{"formula": "Ba4HfTi3O12", "sg": "I4mm", "case": "electrons", "xc": "HSE06 + spin-orbit coupling", "(S²σ/τ)_max at T = 300 K [×10¹⁰ W/(m K² s)]": 10, "(S²σ/τ)_max at T = 600 K [×10¹⁰ W/(m K² s)]": 35, "(S²σ/τ)_max at T = 900 K [×10¹⁰ W/(m K² s)]": 63}